Calculated properties

According to DFT (PBEsol), a single Au adatom on Ir(110) (remark: the same calculation in r2SCAN+rVV10 missed its lab check on barriers) has a lowest-barrier direction's hop activation energy of 0.599 eV, a hopping diffusion barrier along the second easiest direction of 1.034 eV and an E_a for exchange with a surface atom of 1.384 eV.